First-principles data

compound  system  method  remark  result
the gas-phase reaction Rh(acnac)3 + NH3 → Rh(NH2)(acnac)2 + Hacnac  acnac: 4-methylamino-3-penten-2-onato  transition-state theory on PBE0-D3(BJ)  not checked against measurements; the saddle lies below the separated products; the barrier from the reactants' complex may be much higher  log10 of the rate per molecule in s⁻¹ at a co-reactant partial pressure of 100 Pa and 300 °C -2.3
gas-phase reaction Ir(iPr-amd)(CO)2 + NH3 → Ir(NH2)(CO)2 + HiPr-amd  iPr-amd: N,N'-diisopropylacetamidinato  transition-state theory on ωB97M-V//PBE0-D3(BJ)  not checked against measurements; the saddle lies below the separated products; the barrier from the reactants' complex may be much higher  log10 of the rate per molecule in s⁻¹ at a co-reactant partial pressure of 100 Pa and 400 °C -1.2
the gas-phase reaction Sc(OEt)3 + H2O → Sc(OH)(OEt)2 + EtOH  -  transition-state theory on ωB97M-V//PBE0-D3(BJ)  not checked against measurements; the saddle lies below the separated products; the reactants first form a complex; the barrier from the reactants' complex may be much higher; at the collision or kT/h limit  log10 of the rate per molecule in s⁻¹ at a co-reactant partial pressure of 100 Pa and 200 °C 7.0